With LAK on r2SCAN geometries, we obtain for an O atom (neighbours Zn at 1.93 Å (which has 4 O), Zn at 2.02 Å (4 O), Zn at 2.02 Å (4 O), Zn at 2.18 Å (5 O); 2.42 Å from the defect) with the most spin in its sphere at interstitial H (charge 0; as H on metal; nearest metals Zn at 1.7 Å, Zn at 1.7 Å, Zn at 2.6 Å, Zn at 2.7 Å and Zn at 3.0 Å) in amorphous InGaZnO4 generated with a cooling rate of 270 K/ps (remark: a learned potential made the glass; this form is never the stable one in HSE06) an isotropic ¹⁷O hyperfine coupling of -70.0 MHz, a principal ¹⁷O hyperfine value (smallest in size) of -32.0 MHz, a principal ¹⁷O hyperfine value (middle in size) of -32.0 MHz and a principal ¹⁷O hyperfine value (largest in size) of -147 MHz.